Simulation summary

Formula & Symmetry & System & Method & Calculated bandgap [eV] \\
\hline
FeMoCo16 & C2/m & - & HISS & 0.0 \\
Ni3Cu & C2/m & (010) surface, 6.2 Å film & hybrid DFT (HSE06) & 0.0 \\
Fe5Pt4Pd & P4/mmm & - & hybrid DFT (HSE06) & 0.0 \\
InSbTe3 & Pnma & sheet, 2 layers & r2SCAN+D3(BJ) & 0.7 \\
Ru$_3$Co$_3$Cu$_2$ & Pmm2 & - & DFT (r2SCAN) & 0.0 \\
V$_5$S$_4$ & I4/m & (101)-oriented surface, 11.8 Å thin film & hybrid DFT (HSE06) & 0.0 \\
SnPtO$_4$ & C2/m & nanosheet, 3-layer slab & r2SCAN+rVV10 & 2.5 \\
Ti$_2$NbCN$_2$ & I4mm & (100)-oriented surface, 7.6 Å thin film & hybrid DFT (HSE06) & 0.0 \\